Simulation summary

Dy2Co(SO4)2(TeO3)2 in P-1, (010) slab, O-terminated, with O and OTe beneath by r2SCAN+U (remark: 4f moments left out) → sphere-integrated magnetisation of the outermost cobalt atoms 2.61 μ_B
C4H6HgN8 in I41/a, (100) slab, terminated by a half-occupied layer of N, with CH beneath, from the bulk band edges by r2SCAN+rVV10 → VBM depth below vacuum 6.95 eV
ordered Si0.5Ge0.5 in F-43m, interstitial Cu (Cu_i) diffusion, ordered zinc-blende, neutral charge state, unpaired electrons: 1 by r2SCAN (remark: At the lowest form or the saddle a carrier is only weakly bound, and spreads over much of the supercell; The lowest form's or the saddle's largest moves, in the smaller cell and then in HSE06, add up to over 0.8 Å, so HSE06's value is less sure) → migration barrier for 3D diffusion 0.35 eV
LaMg2NbN4 in Pmn21, V_N defect, site 4b at 0.22 0.66 0.61 by HSE06 (remark: further charges may be stable) → trap level Et − Ev (2+/1+) 0.92 eV, trap depth Ec − Et (2+/1+) 2.59 eV, trap level Et − Ev (1+/0) 2.87 eV, trap depth Ec − Et (1+/0) 0.64 eV, trap level Et − Ev (0/1-) 3.29 eV, trap depth Ec − Et (0/1-) 0.22 eV
MgMn3Ru3As4 in P-6m2, (10-11) slab, Mn-terminated, with As beneath by r2SCAN → vacuum work function 4.12 eV
Bi2WO6 in Pca21, C on O's site, site 4a at 0.23 0.27 0.85 by HSE06 → trap level Et − Ev (4+/3+) 2.14 eV, trap depth Ec − Et (4+/3+) 1.21 eV, trap level Et − Ev (0/2-) 2.69 eV, trap depth Ec − Et (0/2-) 0.67 eV
Mg6RuO8 in Fm-3m by r2SCAN → distance between the nearest ruthenium and oxygen atoms 2.00 Å, distance between the nearest magnesium and oxygen atoms 2.11 Å
MgBe2S3 in Cc, Be on Mg's site by r2SCAN with HSE06 band edges → number of unpaired electrons (q = +1) 1, number of unpaired electrons (q = 0) 0.00